Simulation summary

r2SCAN+rVV10 predicts that PdFeP (P4/nmm) has a volume of 12.5 Å³ per atom.
GGA-PBEsol predicts that tin(II) bromide (SnBr2) (P63/m) has a volume of 30.6 Å³ per atom.
r²SCAN gives Y2LaMg5 (Fmmm) a volume of 27.1 Å³ per atom.
r²SCAN predicts that ZrRb2Cl4Br2 (C2/m) has a volume of 31.6 Å³ per atom.
HSE predicts that AgCd3Ca4 (Im-3m) has a volume of 28.2 Å³ per atom.
GGA-PBEsol gives Sn2FeLiO6 (R3) a volume of 11.1 Å³ per atom.
GGA-PBEsol predicts that InCo2Mn (Fm-3m) has a volume of 12.7 Å³ per atom.
SevenNet-0 (machine-learned potential) predicts that SnNi2Sr2Ge3 (Cm) has a volume of 21.4 Å³ per atom.